Si-terminated MnP-type RhSi(011) with Zn substituted for one Rh atom 0.8 Å below the surface (axes chosen so that b < a < c) was studied in r²SCAN+rVV10 on rescaled rev-vdW-DF2 geometries (remark: the same calculation in rev-vdW-DF2 missed its lab check on pure metals), where its substitution energy of Zn for Rh relative to bulk Zn and bulk Rh equals 1.46 eV and its impurity segregation energy, E(this site) − E(same site type 3.3 Å deep) equals -0.47 eV.
Within transition-state theory on r²SCAN+rVV10 (no better than guessing on published processes), the initial uptake of HfCl4 after the inhibitor benzotriazole (100 Pa; a layer with a one-molecule gap in each cell wherever it stays) on bare copper(111) versus amorphous SiO₂, OH coverage 4.1 nm⁻² (partial pressure of the precursor: 10 Pa) (remark: this method missed its lab check on sticking probabilities; first steps on ideal surfaces, not a film's selectivity; one patch of a glass that a learned potential made; the slab has a lower form; this approach missed its lab check on selectivity; uptake on Cu(111) may be too high; uptake on SiO2 may be too low) is found to have an orders of magnitude by which uptake on Cu(111) is faster than on SiO₂ at 150 °C of 0.0.
An O atom (bonded to 3 In and 1 Zn; 3.21 Å from the defect) at an O vacancy (charge 0; the missing O was bonded to 2 In, 1 Ga and 1 Zn; nearest metals In at 2.0 Å, In at 2.1 Å, Ga at 2.4 Å, Zn at 2.4 Å and In at 3.2 Å) in amorphous InGaZnO₄ (a-InGaZnO₄) was studied in LAK on r²SCAN geometries (remark: such values missed their lab check; a learned potential made the glass), where its ¹⁷O NMR quadrupolar coupling parameter C_Q equals 1.37 MHz.
the fcc Rh(001) / 4 atomic planes of rock-salt TiN(001) / fcc Rh(001) junction (stack listed bottom to top, 5:4:5 surface unit cells, maximum strain 0.3%, twist between close-packed rows of successive crystals 27° then 27°) was studied in PBEsol (remark: the same calculation in r2SCAN missed its lab check; an idealized interface), where its Wad between the TiN and the upper Rh equals 2.33 J m⁻².
Within scalar-relativistic ωB97M-V, an isolated Se⁰–Sn⁰ atom pair (lowest-lying state found, classical elastic scattering, repulsive part of the interaction, vs. relative kinetic energy) (remark: not checked against measurements) is found to have a diffusion cross-section Q⁽¹⁾ at E = 100 eV of 4.77 Å², a diffusion cross-section Q⁽¹⁾ at E = 300 eV of 3.05 Å², a diffusion cross-section Q⁽¹⁾ at E = 1000 eV of 1.72 Å² and a diffusion cross-section Q⁽¹⁾ at E = 3000 eV of 0.893 Å².
Within LAK on r²SCAN geometries, 4H-SiC (P63mc) with Ga on 1.56% of the C sites (7.6×10²⁰ cm⁻³) (periodic array of neutral dopants, site beside 4 Si (hexagonal), at the undoped r2SCAN lattice, site symmetry 3m, no spin-orbit coupling) (remark: not checked against measurements; another form is close in energy, and other methods may prefer it) is found to have a theoretical mean energy of the majority-spin Ga p level in the gap (above the valence band edge) of 0.85 eV, a theoretical bottom of the majority-spin Ga p level in the gap (above the valence band edge) of 0.61 eV, a theoretical top of the majority-spin Ga p level in the gap (above the valence band edge) of 1.08 eV, an occupancy of the majority-spin Ga p level in the band gap of 100 % and a share on Ga of the majority-spin Ga p level in the gap of 30 %.
the gas-phase dissociation H2CS → CH2 + S was studied in ωB97M-V//ωB97X-D3(BJ) (remark: not checked against measurements), where its bond dissociation energy at 0 K equals 5.66 eV.
Within ωB97M-V//ωB97X-D3(BJ), formation of the I⁺ fragment ion from gaseous GaFI⁺ by neutral loss of GaF (remark: not checked against measurements) is found to have a dissociation energy at 0 K of 2.80 eV.
the 6-cation-layer brookite TiO₂(001) slab in vacuum (Miller indices referred to a 9.2 × 5.4 × 5.1 Å cell, 5 HF adsorbed per 50 Å² surface cell on each side) was studied in r²SCAN+rVV10 (remark: not checked against measurements), where its out-of-plane distance between metal-ion layers 1 and 2, numbered from each free surface and averaged over the two equals 2.568 Å, its out-of-plane distance between metal-ion layers 2 and 3, numbered from each free surface and averaged over the two equals 2.567 Å and its out-of-plane distance between metal-ion layers 3 and 4, numbered from each free surface and averaged over the two equals 2.568 Å.
an isolated Be⁰–Br⁰ atom pair (in the lowest electronic state located) was studied in scalar-relativistic r²SCAN, where its energy of the highest occupied orbital at an internuclear distance of 0.1 Å equals -3.00 eV, its energy of the highest occupied orbital at an internuclear distance of 0.125 Å equals -2.84 eV, its energy of the highest occupied orbital at an internuclear distance of 0.15 Å equals -2.78 eV, its energy of the highest occupied orbital at an internuclear distance of 0.2 Å equals -2.80 eV, its energy of the highest occupied orbital at an internuclear distance of 0.25 Å equals -2.88 eV and its energy of the highest occupied orbital at an internuclear distance of 0.3 Å equals -2.93 eV.
A C atom (bonded to H, O and 2 C) of intact adsorbed AlMe2(OiPr) on Mo(110)-(2×1)-O (θ = 1/2, 3-fold hollow sites) (at a coverage of 0.89/nm²) was studied in RPBE ΔSCF on r²SCAN+rVV10 geometries (remark: not checked against measurements; at best metastable, as a reacted form is lower), where its core-level C 1s binding-energy shift (relative to C bonded to H, O and 2 C in gaseous AlMe2(OiPr), after adding the adsorbate-free surface's work function) equals -0.81 eV.
Within r²SCAN, 1L-SnTe in the SnS-type phase (ε_biaxial = +1%, homogeneous +P to −P switching, clamped cell) (remark: not checked against measurements) is found to have a FE switching barrier height of 40.67 meV per 4-atom cell.
Within RPBE on r²SCAN geometries, the recoil ejection of Cl from the surface of α-cristobalite SiO2(101) with 4.9 single silanols per nm², then modified (added HCl: 1.2 per nm²) (kick along the outward normal to the Cl atom, which has no covalent bonds to the surface and is outermost, 1.63 nm² cell at 0 K) (remark: not checked against measurements; it's an ion on the surface but leaves neutral, so this includes moving an electron) is found to have an unrelaxed removal energy of neutral Cl (all atoms fixed) of 5.33 eV.
the gas-phase reaction HfCpCl3 + cyclo[CH2SiH2CH2SiH2] → Hf(CH2SiH2CH2SiH2Cl)CpCl2 (second reactant: a molecular model of a carbosilane ring of two Si; surface modeled: a low-k organosilicate) was studied in transition-state theory with Eckart tunneling on ωB97M-V//ωB97X-D3(BJ) (remark: not checked against measurements; another of the model's groups binds in the highest saddle, which may lie too low), where its log10 of the high-pressure-limit rate constant (cm³ molecule⁻¹ s⁻¹) at 100 °C equals -33.6, its log10 of the high-pressure-limit rate constant (cm³ molecule⁻¹ s⁻¹) at 200 °C equals -30.0, its log10 of the high-pressure-limit rate constant (cm³ molecule⁻¹ s⁻¹) at 300 °C equals -27.6 and its log10 of the high-pressure-limit rate constant (cm³ molecule⁻¹ s⁻¹) at 400 °C equals -25.8.
the reaction cyclo[C(CH2CH3)CH2CHCHCHCH]* → PhEt* + H* on Ru(0001) (PhEt: ethylbenzene) was studied in RPBE//rev-vdW-DF2 (remark: not checked against measurements), where its reaction energy at infinite separation of the adsorbed species equals -0.73 eV.
Ge substitutional at the Se site of freestanding single-layer 2H-MoSe₂ was studied in r²SCAN+rVV10 (remark: the carrier is lower when delocalised; such values missed their lab check), where its E(+1/0) - E_VBM equals -0.33 eV, its E_CBM - E(+1/0) equals 1.90 eV and its ε(+1/0) vs. vacuum equals -5.91 eV.
a free-standing ZrO₂ slab (parent phase: tetragonal P42/nmc, orientation: (001), cation layers: 6) (indices for (a, b, c) = (3.6, 3.6, 5.2) Å, substitutional NH on O sites, 1 per 26 Å² on each side) was studied in r²SCAN+rVV10 (remark: not checked against measurements), where its cation interlayer relaxation Δd_1,2 vs. bulk (counted from the surface inward, top and bottom averaged) equals 0.5 %, its cation interlayer relaxation Δd_2,3 vs. bulk (counted from the surface inward, top and bottom averaged) equals 0.7 % and its cation interlayer relaxation Δd_3,4 vs. bulk (counted from the surface inward, top and bottom averaged) equals 0.5 %.
The reaction Ge2H6(g) → GeH3* + GeH3* (dissociative adsorption; the two halves go to facing atoms of two dimer rows) at whichever two nearby dimer atoms give the lowest path (bare Si and bare Si) on biaxially strained (+1.5%) clean Si(001)-(2×1) (surface cell area 2.44 nm²) was studied in r²SCAN+rVV10 (remark: the path was followed in a higher electronic state), where its ZPE correction to the reaction energy, separated reactants → product equals 0.05 eV.
Within scalar-relativistic CCSD(T), an isolated pair of neutral P and Mn atoms (lowest electronic state found, classical scattering by the repulsive part of the potential, by centre-of-mass energy) (remark: not checked against measurements; a point of its curve is missing) is found to have a diffusion cross-section Q⁽¹⁾ at E = 100 eV of 3.00 Å², a diffusion cross-section Q⁽¹⁾ at E = 300 eV of 1.80 Å², a diffusion cross-section Q⁽¹⁾ at E = 1000 eV of 0.871 Å² and a diffusion cross-section Q⁽¹⁾ at E = 3000 eV of 0.395 Å².
The reaction Mo(MeCp)(CO)2(NO) → Mo(MeCp)(CO)(NO)* + CO (Mo(MeCp)(CO)2(NO) = dicarbonyl(methylcyclopentadienyl)(nitrosyl)molybdenum) on TiN(111) + 1 ML O (next-layer N sites) + 1/3 ML H (on O) (cell footprint 0.93 nm², gas pressure set to 10 Pa) was studied in transition-state theory on r²SCAN+rVV10 (remark: this method missed its lab check on sticking probabilities; with estimated vibrations), where its log10(net TOF / s⁻¹) at 150 °C, without competing reactions equals -12.4, its log10(net TOF / s⁻¹) at 250 °C, without competing reactions equals -10.5, its log10(net TOF / s⁻¹) at 350 °C, without competing reactions equals -9.1 and its log10(net TOF / s⁻¹) at 450 °C, without competing reactions equals -8.1.
the aqueous cleavage of the Sn-O bond of Sn(CH3)(OH)2-OSn(OH)2CH3 (a cluster model of a tin-oxo resist) by oxalic acid (3 further explicit waters, etchant at 1 mol/L, a path on which the metal first binds the new group) was studied in r²SCAN-D4/SMD//B3LYP-D4 (remark: this method missed its lab check; includes the metal's uptake of water; the metal may hold too few waters; forms with a further bridge, which can be much lower, were left out), where its reactant-complex free energy at 25 °C, referenced to the free reactants equals -26.8 kJ mol⁻¹, its Gibbs free energy of the first intermediate (bond intact, new non-water ligand on the metal) relative to the separated reactants at 25 °C equals -35.1 kJ mol⁻¹, its G(TS2) − ΣG(isolated reactants) for the Sn–O bond-forming step at 25 °C equals -19.8 kJ mol⁻¹, its ΔG of the second intermediate vs. separated reactants (bond intact, new ligand other than H2O on the metal, 25 °C) equals -73.6 kJ mol⁻¹, its free energy at 25 °C of the third activated complex (2 hydrogen transfers) with the separated reactants taken as zero equals -60.9 kJ mol⁻¹ and its IM3 free energy (ΔG) measured from the separate reactants at 25 °C with a new group other than water attached to the metal before bond cleavage equals -75.0 kJ mol⁻¹.
oxygen atom at a regular site near the amorphous HfO₂/amorphous InGaZnO₄ interface (2.0 Å into the amorphous InGaZnO4 from interface 2, total charge +1, reaction: O-H → H on another O, sought towards the channel's middle) was studied in HSE06 + transition-state theory with a kT/h prefactor (remark: one path at one site in one model; may include a change elsewhere in the stack; more than one step, with one saddle converged; not checked against measurements), where its log10 kf (kf in s⁻¹, ZPE-corrected) at 125 °C equals 2.0, its log10 kf (kf in s⁻¹, ZPE-corrected) at 400 °C equals 6.7, its log10(k_rev/s⁻¹) with zero-point energy correction at 125 °C equals -3.9 and its log10(k_rev/s⁻¹) with zero-point energy correction at 400 °C equals 3.2.
gaseous SbH2(tBu)⁻ (doublet, anion of: (tert-butyl)dihydridoantimony) was studied in ωB97X-D3(BJ) (remark: the ion is at best metastable), where its smallest antimony–hydrogen internuclear separation (central atom to ligand) equals 1.730 Å, its largest Sb–H separation between centre and ligand equals 1.812 Å, its r(Sb-C) (center to ligand) equals 2.414 Å, its minimum bond angle θ(C–Sb–H) equals 82 degrees, its largest carbon–antimony–hydrogen bond angle equals 139 degrees and its H-Sb-H bond angle equals 85 degrees.
An O atom (bonded to 1 Ga and 3 Zn; 3.85 Å from the defect) at an O vacancy (charge 0; the missing O was bonded to 1 In, 1 Ga and 2 Zn; nearest metals Ga at 1.7 Å, In at 1.8 Å, Zn at 1.9 Å, Zn at 2.8 Å and Zn at 2.9 Å) in In-Ga-Zn oxide (amorphous, 5:1:6 metal atomic ratio) was studied in HSE06 on r²SCAN geometries (remark: such values missed their lab check; a learned potential made the glass), where its ¹⁷O NMR quadrupolar coupling parameter C_Q equals 4.39 MHz.
Within r²SCAN, the Si_{B}–Hᵢ center in cubic BN (charge-state-specific ground-state geometry) (remark: the pair may not be bound; not checked against measurements) is found to have a lowest principal value of the elastic dipole tensor for q = +2, EF = E_VBM (positive = expansive) of 21.5 eV, a second-largest principal value of the elastic dipole tensor Pij at q = +2 with the Fermi level at the valence band edge (positive sign for expansion) of 22.6 eV and a largest principal value of the elastic dipole tensor in charge state +2 with the Fermi level at the VBM (positive for lattice expansion) of 42.5 eV.
Within DD-PBE0 on r²SCAN+rVV10 geometries, a TiO₂/SiO₂ superlattice (rutile phase, (001) stacking) (C2/m phase, 5/1 cation-layer periodicity, no external stress) (remark: not checked against measurements) is found to have a theoretical energy gap of 3.07 eV.
Within ωB97M-V/SMD//B3LYP-D4, the oxidation of SiH₂(OH)-Si(GeH₃)₃ (a cluster analogue of SiGe) at its Si-Si linkage by H₂O₂ in aqueous media (3 additional explicit water molecules, 1 M etchant, stepwise oxidation) (remark: this method missed its lab check) is found to have an electronic energy of the reactant complex relative to the isolated reactants of -43.0 kJ mol⁻¹, an electronic energy of the first saddle point (Si–O bond making with 2 H transfers) relative to the separated-reactant asymptote of 15.0 kJ mol⁻¹, a ΔE_elec of the first intermediate (adduct) vs. separated reactants of 13.9 kJ mol⁻¹, a second-step (2 H transfers) transition-state electronic energy relative to the reactants at infinite separation of 11.7 kJ mol⁻¹, an INT2 (adduct) electronic energy relative to infinitely separated reactants of -26.4 kJ mol⁻¹ and an electronic energy of the third transition state relative to the separated reactants (Si-O forms, Si-Si breaks, O-O breaks and 2 H transfers) of 36.6 kJ/mol.
the gas-phase ion-pair dissociation e⁻ + SOBr₂ → SBr₂⁺ + O⁻ + e⁻ was studied in r²SCAN-D4//ωB97X-D3(BJ) (remark: not checked against measurements), where its thermochemical threshold Eth(0 K) equals 11.95 eV.
CH₃CCHC(CH₃)O* → CH₃CCH* + CH₃CO* on Si-terminated CoSi₂(111) was studied in rev-vdW-DF2, where its breaking C–C bond length in the transition state equals 2.01 Å, its imaginary frequency of the transition state (magnitude, rigid slab) equals 300 1/cm, its net Bader charge of the adsorbate at the transition state equals -2.17 e and its zero-point energy correction to the forward activation energy equals -0.07 eV.
the reaction cyclo[CCCHCHCH]* → CHCHCCCH* on Co/Si-terminated CoSi(100) precovered with 16.2 Si per nm² (1.17 nm² cell) was studied in harmonic transition-state theory on r²SCAN+rVV10//rev-vdW-DF2 (remark: the same calculation in rev-vdW-DF2 missed its lab check on clean surfaces' barriers; the surface itself rearranges; the layer rearranges into a lower form than its reference; the barrier may be far too high, as the path may not begin at the reactant's lowest pose; the layer is metastable; the slab's lower magnetic state isn't used), where its log10 kf(200 °C) in s⁻¹ equals -17.7, its log10 kf(300 °C) in s⁻¹ equals -12.4 and its log10 kf(400 °C) in s⁻¹ equals -8.7.
The reaction C3H9OSi* + H2O → C3H10OSi + OH* at a full inhibitor layer of chlorotrimethylsilane (bound by SiMe3Cl + H* → SiC3H9* + HCl; 2.5 per nm²) on a-HfO₂ (6.7 OH/nm²) (1.19 nm² surface unit cell) was studied in r²SCAN+rVV10 (remark: one patch of a glass that a learned potential made), where its dTS(H–O) of the bond formed in the reaction equals 1.13 Å, its dTS(O–Hf) of the bond formed in the reaction equals 2.08 Å, its O–H separation at the saddle point for the bond that breaks equals 1.27 Å, its O–Hf separation at the saddle point for the bond that breaks equals 2.43 Å, its lower bound for the imaginary normal-mode frequency of the first-order saddle point equals 256 1/cm and its ΔE_ZPE of the transition state with respect to the isolated reactants equals 0.01 eV.
a capacitor stack at 0 V (film: wurtzite Al₀.₇₅Sc₀.₂₅N (0001), both electrodes: Hf (0001)) (single-domain film 8 cation planes thick, less abundant cation ordered in zigzag chains, hexagonal close-packed hafnium strained to match the film) was studied in r²SCAN+rVV10 (remark: not checked against measurements; an interface reacted), where its out-of-plane electric field Ez inside the film (negative if antiparallel to P) equals 4.6 MV/cm.